Calculated properties

Formula	Space group	Method	Compression modulus [GPa]
Ba3ZrV2O9	C2	r2SCAN+U	128
Ni3InSnS2	R-3m	r²SCAN	87
SrAg₃In₉	C2/m, monoclinic	r²SCAN	50
V₄CuAlC₂	P6̄m2, hexagonal	r²SCAN	190
ZnVO3	P-1	r2SCAN+U	100
Th₃Pd₄	R3̄, rhombohedral	r²SCAN	110
C7H6CuN5	P21	r2SCAN+rVV10	22
Co₂Ni₃	R3̄m, rhombohedral	r²SCAN	222
La₆CoIr₂Pt	R3, rhombohedral	r²SCAN	49
Na2MnO2	C2/c	r2SCAN+U	65
ZnBeSe2	P3m1	r²SCAN	70
Zn2MnTa2O8	C2/c	r2SCAN+U	146